Simulation summary

Calculations on the band of the torsion of OH bonded to Si (mixed with the motion of the slab's own bonds; skeletal bend at Si bonded to four O; 5 modes per cell) on α-quartz SiO2(10-10) with 7.6 vicinal silanols per nm² (cell area 1.3 nm²) with PBEsol (remark: not checked against measurements; less sure, as it couples to atoms that were held) yield an infrared intensity per cell for polarization perpendicular to the surface of 26 km/mol. With rev-vdW-DF2, we obtain for Ru(0001) with adsorbed Ru(CH₂CHCHCH₂)(CO)₃ a longest C–O bond in the adsorbed species of 1.25 angstrom and an intramolecular Ru–O bond length of the adsorbed species of 2.21 angstrom. Calculations on the [Bi(NH₂OH)(H₂O)₇]³⁺ complex in water (dodecahedral, singlet, ligand bound by 1 O on N, protonated at amine N; ligand, in any protonation state: hydroxylamine) with B3LYP-D4/C-PCM with no outer waters yield a maximum harmonic vibrational wavenumber of 3829 1/cm. With transition-state theory on r2SCAN+rVV10 (no better than guessing on published processes), we obtain for the initial uptake of HfCl4 after the inhibitor (dimethylamino)trimethylsilane (100 Pa; a layer with a one-molecule gap in each cell wherever it stays) on Si(100)-(2×1):Cl with one Cl per dimer atom versus amorphous SiO₂ with 4.1 OH nm⁻² (P_prec = 10 Pa) (remark: this method missed its lab check on sticking probabilities; first steps on ideal surfaces, not a film's selectivity; one patch of a glass that a learned potential made; the limits are for a further step that takes 1 s or no time; the slab has a lower form; this approach missed its lab check on selectivity; uptake on Cl-terminated Si is rough; uptake on SiO2 may be too high) a lower limit on log10 of the uptake rate on Cl-terminated Si normalized to that on SiO₂ at 150 °C of -38.4, a lower limit on log10 of the uptake rate on Cl-terminated Si normalized to that on SiO₂ at 250 °C of -33.3, an upper-bound log10 relative uptake rate on Cl-passivated Si with respect to SiO₂ at 150 °C of -28.4 and an upper-bound log10 relative uptake rate on Cl-passivated Si with respect to SiO₂ at 250 °C of -23.1. With transition-state theory on r2SCAN+rVV10, we obtain for tricarbonyl(cycloheptatriene)molybdenum adsorbed on a full inhibitor layer of trimethoxy(propyl)silane (bound by Si(nPr)(OMe)3 → SiC5H13O2* + CH2O* + ½ H2; 2.0 per nm²) on W(110) (clean surface) (1.48 nm² supercell) (remark: not checked against measurements; with estimated vibrations) an Arrhenius activation energy of molecular desorption at 250 °C of 0.77 eV, a log10(A_des / s⁻¹) for molecular desorption at 250 °C of 17.9, a common logarithm of k_des in s⁻¹ for the molecularly adsorbed species leaving intact at 150 °C of 8.8, a common logarithm of k_des in s⁻¹ for the molecularly adsorbed species leaving intact at 250 °C of 10.5 and a common logarithm of k_des in s⁻¹ for the molecularly adsorbed species leaving intact at 350 °C of 11.7. With transition-state theory on ωB97M-V//r2SCAN+rVV10, we obtain for the reaction O-H* + Hf(OtBu)4 → O-Hf(OtBu)3* + tBuOH (first ligand exchange) on hydroxylated monoclinic HfO2(-111), with 2.3 terminal OH and 2.3 bridging OH per nm² (1.31 nm² cell) (remark: r2SCAN+rVV10 missed its lab check on barriers; a higher saddle may lie on the way; crowded by its periodic images; the products lie above the transition state) a log10 of the surface reaction rate constant in s⁻¹, starting from the adsorbed state, at 100 °C of -3.2, a log10 of the surface reaction rate constant in s⁻¹, starting from the adsorbed state, at 200 °C of 0.2, a log10 of the surface reaction rate constant in s⁻¹, starting from the adsorbed state, at 300 °C of 2.4 and a log10 of the surface reaction rate constant in s⁻¹, starting from the adsorbed state, at 400 °C of 4.0. With r2SCAN+rVV10, we obtain for the 8-formula-unit anatase TiO₂ supercell with 1 Zr substituted for Ti (-2% biaxially strained (101) film, Cm structure) (remark: not checked against measurements) an elastic strain energy relative to the stress-free state of 23.0 meV per formula unit and a ½(σ11 + σ22) in the film plane (positive when tensile) of -5.1 GPa. Calculations on the mean line of the regular Ge atoms inside the amorphous GeO2 in a stack of nitrided GeO₂/Ge(001) with PBEsol ΔSCF on HSE06 geometries (remark: one small model of the interface; includes this model's interface dipole) yield a germanium 2p binding energy minus its average over the interior of the Ge layer of 2.11 eV. With HSE06 on r2SCAN+rVV10 geometries, we obtain for a free-standing (111) film of 4 cation layers cut from polar orthorhombic (Pca21) ZrO2 (polar axis c, bare) (remark: not checked against measurements; includes the effect of the field from its faces' net charge) a surface excess energy per unit area relative to the parent crystal, averaged over both sides of 1.218 J/m^2 and an E − E(bulk monoclinic P21/c) of 497.4 meV per cation. Calculations on the wet-chemical oxidation of the germanium–silicon bond in Ge(SiH₃)F₂–SiH₃ (SiGe cluster model) by aqueous peracetic acid (microsolvated by 3 additional H2O, c(etchant) = 1 mol/L, oxidation in multiple steps) with LC-ωPBE-D3(BJ)/SMD//B3LYP-D4 (remark: this method missed its lab check) yield a ΔGRC relative to isolated reactants (T = 25 °C) of 22.5 kJ mol⁻¹, a first transition-state free energy with respect to infinitely separated reactants (silicon–oxygen bond formation and hydrogen transfer, 25 °C) of 54.6 kJ mol⁻¹, a Gibbs free energy change from the isolated reactants to the first intermediate, in which the bond remains intact, at 25 °C of 53.5 kJ mol⁻¹, a ΔG of IM2 relative to isolated reactants at 25 °C (bond broken, vacated site empty) of 57.6 kJ mol⁻¹, a Gibbs energy of the third transition state relative to the separated reactants (Ge-O forms, O-O breaks and H transfer, 25 °C) of 94.9 kJ/mol and a Gibbs energy ΔG of the post-reactive complex relative to the reactants at infinite separation (25 °C) of -430.9 kJ mol⁻¹. Calculations on a freestanding 2.23 nm thick membrane with (110) surface orientation, made of cubic Mo (Im3̄m) (number of atomic layers N = 10) with PBEsol on rescaled r2SCAN geometries (remark: not checked against measurements) yield an E − E_bulk per atom at 0 K of 0.272 eV/atom and an excess energy normalized by the nominal surface area at 0 K of 3.15 J/m^2. Calculations on C on Al's site next to a vacancy of O in alpha-Al2O3 (R-3c) (charge +1, C1 symmetry) with r2SCAN yield an average distance between the defect C atom and 2 neighboring O atoms of 1.341 angstrom and a total spin moment m_spin of 0 Bohr magnetons. Calculations on the initial uptake of HfCl4 after the inhibitor (dimethylamino)trimethylsilane (100 Pa; a full layer wherever it stays) on bare NiSi(010), in the setting Pnma, whose b is the shortest axis versus amorphous SiO2 with 4.1 OH per nm² (P_prec = 10 Pa) with transition-state theory on r2SCAN+rVV10 (no better than guessing on published processes) (remark: this method missed its lab check on sticking probabilities; first steps on ideal surfaces, not a film's selectivity; one patch of a glass that a learned potential made; the limits are for a further step that takes 1 s or no time; the slab has a lower form; this approach missed its lab check on selectivity; uptake on NiSi(010) may be too high; uptake on SiO2 may be too high) yield a lower limit of log10 of the uptake rate on NiSi(010) over that on SiO₂ at 250 °C of 9.2 and a log10 of the NiSi(010)/SiO₂ uptake rate ratio, upper limit, at 250 °C of 12.0. With PBEsol, we obtain for a-Al₂Ti (liquid-quenched) (remark: a learned potential made the glass) a shortest Ti–Ti nearest-neighbor distance of 2.38 angstrom, a shortest Ti–Al distance of 2.53 angstrom and a shortest Al–Al nearest-neighbor distance of 2.47 angstrom. With PBEsol, we obtain for antisite mixing between the sublattices of tetragonal Al₂Cu (I4/mcm) (chemical long-range order -0.01 on a scale from 0 for random to 1 for ordered) (remark: the lattice partly rebuilt itself on relaxing; a cell changed shape, which a film might not allow) a typical nearest-neighbour Cu–Cu separation of 2.51 angstrom, a typical dNN(Cu→Al) of 2.47 angstrom and a typical nearest-neighbour Al–Al separation of 2.68 angstrom. With r2SCAN+rVV10//rev-vdW-DF2, we obtain for H atom adsorbed on Ir(111) at an O precoverage of 9.7 nm⁻² (surface cell area 1.03 nm²) (remark: the same calculation in rev-vdW-DF2 missed its lab check on clean surfaces; the layer rearranges into a higher form than its reference, and a lower one may exist; the search may have missed a lower arrangement of the layer) an E_f [reference species: H₂(g)] of -0.18 eV and an adsorption energy difference from the bare surface (positive if weaker) of 0.44 eV. Calculations on an O atom (neighbours Ga at 1.84 Å (which has 4 O), Ga at 1.85 Å (4 O), In at 2.10 Å (6 O)) in amorphous In-Ga oxide (In:Ga = 1:1) (defect-free, quenched sample 4, 1 eV broadening, energy scale calibrated to ZnO's measured peak) with r2SCAN with a full core hole (remark: such values missed their lab check; a learned potential made the glass) yield an O K-edge absorption onset at a cross section of 0.25 Mb of 532.51 eV, an E_centroid (O K-edge XAS, 528–548 eV) of 538.97 eV, an O K-edge XAS peak position (1st of 3 peaks) of 534.7 eV, a photon energy of O K-edge absorption peak 2 of 3 of 538.5 eV and an O K-edge absorption peak energy (3rd of 3 peaks) of 546.8 eV. Calculations on an O atom (neighbours Ga at 1.84 Å (which has 4 O), Ga at 1.88 Å (5 O), In at 2.38 Å (5 O)) in amorphous indium gallium zinc oxide with an atomic ratio of In:Ga:Zn = 2:1:2 (pristine, quenched model 4, 1 eV broadening, energies calibrated against the measured ZnO peak) with LAK with a full core hole on r2SCAN geometries (remark: not checked against measurements; a learned potential made the glass) yield an O K-edge XANES peak height (absolute cross section, peak 1 of 2) of 1.02 Mb and a peak absorption cross section at the oxygen K edge (2nd peak out of 2) of 1.06 Mb. With LDA on r2SCAN+rVV10 geometries, we obtain for the 180° wall between polar domains on the (101̄0) plane of wurtzite AlN (zigzag polarity-inversion boundary (IDB*), -1% strain along both axes perpendicular to the polar axis) (remark: not checked against measurements) a domain wall energy of 279.8 mJ/m² and an energy barrier for domain-wall motion by one step, per unit area of 579.5 mJ/m². With rev-vdW-DF2, we obtain for the reaction Ni(CH2CHCH2)(Cp)* + O* → Ni(CH2CHCH)(Cp)* + OH* on Ni(111) a carbon-hydrogen distance in the activated complex (bond being broken) of 1.50 angstrom, a dTS(H-O), forming bond of 1.36 angstrom, a modulus of the imaginary harmonic frequency of the transition structure on a rigid slab of 1482 1/cm, a Bader charge on the adsorbate in the transition state (net) of -0.78 e and a zero-point vibrational energy correction to the forward reaction barrier of -0.14 eV. Calculations on an O atom (neighbours Ga at 1.82 Å (which has 4 O), Zn at 2.03 Å (4 O), In at 2.13 Å (5 O), Zn at 2.37 Å (5 O)) in amorphous In-Ga-Zn oxide (In:Ga:Zn = 1:3:2) (defect-free, quenched sample 4, rearranged to a lower form, 1 eV broadening, energy scale calibrated to ZnO's measured peak) with r2SCAN with a full core hole (remark: not checked against measurements; a learned potential made the glass) yield an O K-edge XANES peak height (absolute cross section, peak 1 of 3) of 1.14 Mb, a peak absorption cross section at the oxygen K edge (2nd peak out of 3) of 0.92 Mb and an O K-edge NEXAFS cross section at the 3rd of 3 maxima of 0.68 Mb. Calculations on the gas-phase ion-pair formation e⁻ + TaMe → Ta⁺ + CH3⁻ + e⁻ with r2SCAN-D4//ωB97X-D3(BJ) (remark: not checked against measurements; an atom's spin-orbit lowering may be too small) yield a minimum energy thermochemically required for the reaction at 0 K of 9.87 eV. With HSE06 on r2SCAN geometries, we obtain for a Ga atom (bonded to 4 O; 3.93 Å from the defect) at an O vacancy holding two H (charge 0; as two H on metals; the missing O was bonded to 1 In, 1 Ga and 2 Zn; nearest metals Ga at 1.8 Å, Zn at 2.0 Å, In at 2.2 Å, Zn at 2.3 Å and In at 3.6 Å) in a-InGaZnO₄ (cooling rate 270 K/ps) (remark: such values missed their lab check; a learned potential made the glass) a ⁷¹Ga quadrupolar coupling constant C_Q of -17.3 MHz. With TASK on r2SCAN geometries, we obtain for In₂O₃ (Ia-3) doped on O sites at an atomic ratio Cl/(Cl + O) = 4.17% (1.9×10²¹ cm⁻³) (periodic charge-neutral doping, pristine r2SCAN lattice constants, SOC not included) (remark: not checked against measurements) an energy shift upon doping of the lowest component of the split valence band maximum of -0.102 eV, a spectral weight carried by the lowest component of the split valence band maximum of 17 %, a doping-induced shift of the second-lowest VBM-derived level of -0.042 eV and a spectral weight carried by the second-lowest component of the split valence band maximum of 74 %. With RPBE on rescaled r2SCAN geometries, we obtain for He at a vacancy trap on the Al sublattice of cubic ScAl₃ (Pm3̄m) (remark: not checked against measurements) a log10 of the vacancy concentration per host atom required to trap 50% of the He at 100 °C of -23.3, a log10 of the vacancy concentration per host atom required to trap 50% of the He at 400 °C of -13.4 and a log10 of the vacancy concentration per host atom required to trap 50% of the He at 800 °C of -8.8. With DLPNO-CCSD(T)/CBS//B3LYP-D4 plus ωB97M-V/SMD solvation with no outer waters and a literature proton hydration energy, we obtain for the aqueous equilibrium [TiO(C3H2O4)(H2O)3] ⇌ [Ti(C3H2O4)(OH)3(H2O)]⁻ + H⁺ (ligand, in any protonation state: malonate) (remark: the same calculation in ωB97M-V/SMD missed its lab check; the method's mean absolute error on like measurements is 4.4 log units) an acid ionization constant (pK_a) at 25 °C of 8.8. Calculations on the gas-phase dissociative electron attachment e⁻ + Hf(NMe2)3(OEt) → Hf(NMe2)2(OEt)⁻ + NMe2 with PBE0-D3(BJ)//ωB97X-D3(BJ) (remark: not checked against measurements) yield a minimum energy thermochemically required for the reaction at 0 K of 3.78 eV. Calculations on wurtzite Al₀.₇₅Sc₀.₂₅N in which Ca replaces 6.25% of the cations and 2.08% of the N sites are left vacant for charge compensation (stress-free, one Al₃₃Sc₁₂Ca₃N₄₇ SQS, homogeneous ferroelectric reversal along the path through the layered-hexagonal nonpolar reference) with r2SCAN+rVV10 yield a saddle-point volume per cation site of 22.17 Å3, a lattice parameter ratio c/a of the transition-state structure of 1.281 and a computed band gap (at the transition state) of 1.66 eV. Calculations on hexagonal SiC (P6₃mc) (4H structure, tensile strain applied along [21̄1̄0], other strain components free to relax) with r2SCAN yield a lateral strain normal to both the tensile axis and [0001] at 30% elongation of -7.2 %, a lateral strain normal to both the tensile axis and [0001] at 32.5% elongation of -8.1 %, a lateral strain normal to both the tensile axis and [0001] at 35% elongation of -9.0 % and a lateral strain normal to both the tensile axis and [0001] at 37.5% elongation of -10.1 %. Calculations on one K adatom on free-standing monolayer h-BN with a four-atom hole (one N and its three neighbours) whose 6 rim atoms are replaced by O (in its adsorbed configuration) with r2SCAN+rVV10 yield a Bader charge of K of 0.60 e, a μ_K (Hirshfeld) of 0.39 Bohr magnetons, a total magnetization of 1 Bohr magnetons, a minimum K–O separation of 2.76 angstrom and a minimum K–B separation of 3.15 angstrom. Calculations on orthorhombic YSi (Cmcm) with r2SCAN + defect scattering theory (remark: not checked against measurements; it's magnetic in only some functionals) yield a residual resistivity per at.% excess Y in the dilute limit, with Si vacancies as the compensating defect of 127 μΩ cm. Calculations on the gas-phase ion-pair formation e⁻ + SeBr(NH2) → SeBr⁺ + NH2⁻ + e⁻ with ωB97M-V//ωB97X-D3(BJ) (remark: not checked against measurements) yield a minimum energy thermochemically required for the reaction at 0 K of 10.97 eV.